{"formula": "monoclinic HfO2", "sg": "P21/c", "case": "W on Hf's site next to interstitial H, charge +1, spin 1, about C1 symmetry, nucleus: Hf with 7 O at 2.03 to 2.27 Å, 3.45 Å from the atom with the most spin", "xc": "DD-PBE0 on HSE06 geometries", "remark": "hardly checked against measurements for such a metal; the isotropic part lacks core polarization", "A_iso(¹⁷⁷Hf) [MHz]": 5.74, "¹⁷⁷Hf anisotropic hyperfine parameter b (A∥ = a + 2b) [MHz]": 0.26}
{"formula": "hafnon (HfSiO4)", "case": "Al_Si-V_O associate, charge 0, spin 1/2, about Cs symmetry, nucleus: Hf with 8 O at 2.11 to 2.28 Å, 3.63 Å from the atom with the most spin", "xc": "hybrid DFT (HSE06)", "remark": "the isotropic part lacks core polarization", "A_iso(¹⁷⁷Hf) [MHz]": 23.3, "¹⁷⁷Hf anisotropic hyperfine parameter b (A∥ = a + 2b) [MHz]": 1.40}
{"formula": "ordered Hf0.5Zr0.5O2", "sg": "Pc", "case": "Ta_Hf-V_O associate, polar orthorhombic phase, Hf and Zr in alternate (001) planes, charge 0, spin 1/2, on the O site with 2 Hf and 2 Zr at a mean 2.19 Å, about C1 symmetry, nucleus: Hf with 7 O at 2.04 to 2.25 Å, 3.51 Å from the atom with the most spin", "xc": "r2SCAN on HSE06 geometries", "remark": "hardly checked against measurements for such a metal; the isotropic part lacks core polarization", "A_iso(¹⁷⁷Hf) [MHz]": 15.8, "¹⁷⁷Hf anisotropic hyperfine parameter b (A∥ = a + 2b) [MHz]": 0.53}